Computed values

crystal  symmetry  system  theory  calculated band gap [eV]
WGeSi  C2/m, No. 12  -  r²SCAN+SOC  0.00
Ba2H3NO6  P-62m, No. 189  +1.2% isotropic strain within the (0001) plane  DFT-LDA  2.60